Simulation summary

An In(Ga) center (13-fold site) in rhombohedral Ga4Pd2PtBa (space group R-3m) (1 in 16) was studied in GAM, where its density of states N(E) averaged over approximately E_F ± 0.4 eV equals 0.428 states/eV per atom.

Within HSE, a neutral v(B) center (8-fold site) in orthorhombic AlTi3B4 (space group Pmmm) (32-atom cell) is found to have a density of states N(E) averaged over approximately E_F ± 0.4 eV of 0.281 states/eV per atom.

Within HSE12s, a neutral P(i) center in tetragonal Ni3RuY2P4 (space group P-4m2) (30-atom cell) is found to have a density of states N(E) averaged over approximately E_F ± 0.4 eV of 0.313 states/eV per atom.

Within r2SCAN+D3(BJ), neutral vanadium on the gold site in tetragonal Au2Pd2V (space group I4/mmm) (25-atom cell) is found to have a density of states N(E) averaged over approximately E_F ± 0.4 eV of 0.678 states/eV per atom, an electron spin polarization in an energy window around E_F of 25.53 %, a total magnetization of the cell of 12.58 μB and a maximum local spin moment of 2.367 μB.

tetragonal AgY5 (space group P4/mmm) was studied in HSE, where its density of states N(E) averaged over approximately E_F ± 0.4 eV equals 1.236 states/eV per atom.

Within GGA-PBEsol, a neutral H(i) center in monoclinic Zn2Mg7Ca3 (space group C2/m) (36-atom cell) (remark: doubtful: the cell, or its vacuum, may be too small for this result) is found to have a density of states N(E) averaged over approximately E_F ± 0.4 eV of 0.573 states/eV per atom.

A neutral v(Zr) center in tetragonal Al4Cr2Zr (space group I4/mmm) (28-atom cell) was studied in WC (remark: doubtful: the cells may differ in a second way, such as a distortion that only some of them made, so their differences needn't come from the stated change), where its density of states N(E) averaged over approximately E_F ± 0.4 eV equals 0.722 states/eV per atom.

Within HISS, a H(O) center (next to 2 Cu) in orthorhombic CuSr2O3 (space group Immm) (3.7% H) is found to have a density of states N(E) averaged over approximately E_F ± 0.4 eV of 0.081 states/eV per atom.